First-principles data

1. AgMn2SbTe4 (I-42m): PBEsol (remark: not the ground state) net spin moment 1.23 μ_B/atom
2. Ba3HfMn2O9 (P3m1): SCAN0 net spin moment 0.00 μ_B/atom
3. Fe8Pt6CoPd (P-1), at 20 GPa: PBEsol net spin moment 1.56 μ_B/atom
4. Co5Ge (P-3m1), P = 5 GPa: r2SCAN net spin moment 1.45 μ_B/atom